Calculations on Pnma PtSi(100) on 4H SiC(0001)A with r2SCAN+rVV10 with HSE06 band edges (remark: this method failed a lab check: a barrier's change between two metals on one substrate) yield an E_c − E_F at the interface of 1.84 eV and an E_F − E_v at the interface of 1.30 eV. With r2SCAN+rVV10 with HSE06 band edges, we obtain for an Al(111) (Fm-3m)/Ag₂SeO₄(001) (Fddd) stack (remark: this method failed a lab check: a barrier's change between two metals on one substrate) an E_c − E_F at the interface of 0.658 eV and an E_F − E_v at the interface of 1.38 eV. With r2SCAN with HSE06 band edges, we obtain for the AuGa₂/CdSe(10-10) interface (remark: this method failed a lab check: a barrier's change between two contacts on one III–V crystal; this method failed a lab check: a barrier's change between two nitrides or other such compounds on Si or Ge) an E_c − E_F at the interface of -0.0859 eV and an E_F − E_v at the interface of 1.50 eV. With r2SCAN with HSE06 band edges, we obtain for the Cr/Ge(110) interface an E_c − E_F at the interface of 0.471 eV and an E_F − E_v at the interface of 0.182 eV. With r2SCAN+rVV10 with HSE06 band edges, we obtain for monolayer PdSe2 on Cd(0001) (remark: this method failed a lab check: a barrier's change between two contacts, against spectra) an E_c − E_F at the interface of 0.593 eV and an E_F − E_v at the interface of 1.65 eV. With r2SCAN+rVV10 with HSE06 band edges, we obtain for a Cu₃Sn(001) (Pmmn)/Be₂C(111) (Fm-3m) stack, fit 2 (remark: this method failed a lab check: a barrier's change between two metals on one substrate) an E_c − E_F at the interface of 1.31 eV and an E_F − E_v at the interface of 0.594 eV. Calculations on a TaC(100) (Fm-3m)/CaCN₂(01-12) (R-3m) stack with r2SCAN+rVV10 with HSE06 band edges (remark: this method failed a lab check: a barrier's change between two metals on one substrate) yield an E_c − E_F at the interface of 2.21 eV and an E_F − E_v at the interface of 2.65 eV. With r2SCAN+rVV10 with HSE06 band edges, we obtain for an Au(100) (Fm-3m)/Cu₂ZnSiTe₄(001) (I-42m) stack (remark: this method failed a lab check: a barrier's change between two metals on one substrate) an E_c − E_F at the interface of 0.523 eV and an E_F − E_v at the interface of 0.355 eV. With r2SCAN+rVV10 with HSE06 band edges, we obtain for a film of Ni(001) on La-terminated La₂SiO₅(010) an E_c − E_F at the interface of 2.47 eV. With r2SCAN+rVV10 with HSE06 band edges, we obtain for a WC(10-10) (P-6m2)/LiH(100) (Fm-3m) stack (remark: this method failed a lab check: a barrier's change between two metals on one substrate) an E_c − E_F at the interface of 3.54 eV and an E_F − E_v at the interface of 0.420 eV. With r2SCAN+rVV10 with HSE06 band edges, we obtain for a Co(0001) (P6₃/mmc)/Cs₂SnCl₆(111) (Fm-3m) stack (remark: this method failed a lab check: a barrier's change between two metals on one substrate) an E_c − E_F at the interface of 0.270 eV and an E_F − E_v at the interface of 3.65 eV. Calculations on a TaSi₂(10-11) (P6₄22)/GaN(110) (F-43m) stack with r2SCAN+rVV10 with HSE06 band edges (remark: this method failed a lab check: a barrier's change between two metals on one substrate) yield an E_c − E_F at the interface of 1.05 eV and an E_F − E_v at the interface of 1.95 eV. With r2SCAN+rVV10 with HSE06 band edges, we obtain for Pm-3m Pd3Sn(111) on F-43m BAs(111)B, fit 2 (remark: this method failed a lab check: a barrier's change between two metals on one substrate) an E_c − E_F at the interface of 1.49 eV and an E_F − E_v at the interface of 0.268 eV. With r2SCAN with HSE06 band edges, we obtain for Au on Si(110) an E_c − E_F at the interface of 0.722 eV and an E_F − E_v at the interface of 0.397 eV. Experimentally, Au on Si has a Schottky barrier for electrons of 0.81 eV (single crystal, (111) face, n-type, chemically prepared surface with residual oxide, after aging, capacitance-voltage) and a Schottky barrier for holes of 0.34 eV (p-type). With r2SCAN+rVV10 with HSE06 band edges, we obtain for P-3m1 Ag2F(10-10) on P-3m1 MgBr2(0001), fit 2 (remark: this method failed a lab check: a barrier's change between two metals on one substrate) an E_c − E_F at the interface of 1.98 eV and an E_F − E_v at the interface of 3.48 eV. Calculations on Fm-3m Ir(100) on Pnma Sb2S3(100) with r2SCAN+rVV10 with HSE06 band edges (remark: this method failed a lab check: a barrier's change between two metals on one substrate) yield an E_c − E_F at the interface of 0.979 eV and an E_F − E_v at the interface of 0.806 eV.